Within r2SCAN+D4, BiHg3Br3 (space group P31m) is found to have an enthalpy of formation of -0.4 eV/atom. SrThAs2 (space group I4_1/amd) was studied in DFT (r2SCAN), where its enthalpy of formation equals -1.6 eV/atom. Within DFT (r2SCAN), TiIrPt2 (space group P4/mmm) is found to have an enthalpy of formation of -0.9 eV/atom. Within DFT-PBE, V6RhGa (space group Pm-3) (treated as non-magnetic) is found to have an enthalpy of formation of -0.3 eV/atom. EuOs2Ge2 (space group I4/mmm) was studied in DFT (r2SCAN), where its enthalpy of formation equals -0.3 eV/atom. CaCdCr4Te8 (space group F-43m) was studied in DFT (r2SCAN), where its enthalpy of formation equals -0.6 eV/atom. Within r2SCAN+rVV10, TlBe2F5 (space group P321) is found to have an enthalpy of formation of -3.1 eV/atom. V2SnC MAX phase (space group P63/mmc) was studied in DFT (r2SCAN), where its enthalpy of formation equals -0.4 eV/atom. La2Ti2SiO9 (space group C2/m) was studied in DFT (r2SCAN), where its enthalpy of formation equals -3.5 eV/atom. NbO (space group Pm-3m) was studied in DFT-PBEsol, where its enthalpy of formation equals -2.1 eV/atom. Experimentally, it has a formation enthalpy of -406 kJ/mol, or -2.1 eV/atom (defect NaCl type). Within DFT (r2SCAN), CaBeB2C (space group Pnma) is found to have an enthalpy of formation of -0.3 eV/atom. Within r2SCAN+rVV10, Ba3Pb4Te7 (space group R3) is found to have an enthalpy of formation of -1.2 eV/atom. Ca3AsN (space group Pm-3m) was studied in r2SCAN+rVV10, where its enthalpy of formation equals -1.3 eV/atom. CaGaO2Cl (space group C2/m) was studied in DFT (r2SCAN), where its enthalpy of formation equals -2.6 eV/atom. Within hybrid DFT (HSE06), LiBaTeF (space group P4/nmm) is found to have an enthalpy of formation of -2.5 eV/atom. Within DFT (r2SCAN), ZnCo(SeO3)2 (space group C2) is found to have an enthalpy of formation of -1.0 eV/atom.